DFT results

* Mg2Pb2Se3Te (P1), neutral Mg vacancy (next to 4 Se and 2 Te), 32-atom cell, from the pure elements: DFT-PBEsol defect formation enthalpy ΔHf 2.68 eV
* Ti2RhPtGa2 (P-6m2, hexagonal), neutral titanium vacancy, supercell size: 36 atoms, reference: pure elements: OFR2 (remark: doubtful: it includes the strain energy of another functional's geometry) defect formation enthalpy ΔHf 2.37 eV
* Y5Sc3As8 (R-3m, rhombohedral), neutral yttrium-on-scandium antisite defect, supercell size: 32 atoms, reference: pure elements: DFT-PBEsol defect formation enthalpy ΔHf -0.34 eV
* Pt3In8Ga (Pm-3m, cubic), neutral platinum vacancy, supercell size: 24 atoms, reference: pure elements: DFT-HSE06 (remark: doubtful: it includes the strain energy of another functional's geometry) defect formation enthalpy ΔHf 2.43 eV
* Ca2Rh3AlSi4 (P-4m2, tetragonal), neutral rhodium-on-calcium antisite defect, supercell size: 30 atoms, reference: pure elements: SevenNet-0 (machine-learned potential) defect formation enthalpy ΔHf 1.73 eV
* Y2Se3 (C2/m, monoclinic), neutral yttrium vacancy (site 1 of 3), 30-atom simulation cell, Se-rich chemical potentials: DFT-r2SCAN defect formation enthalpy ΔHf 3.60 eV
* LaY3O6 (R3, rhombohedral), neutral lanthanum vacancy, supercell size: 70 atoms, reference: pure elements: DFT-HSE06 defect formation enthalpy ΔHf 12.95 eV
* Mg2ZnSb2 (P3m1, trigonal), neutral magnesium-on-zinc antisite defect, supercell size: 45 atoms, reference: pure elements: optB88-vdW (remark: doubtful: it includes the strain energy of another functional's geometry) defect formation enthalpy ΔHf -0.76 eV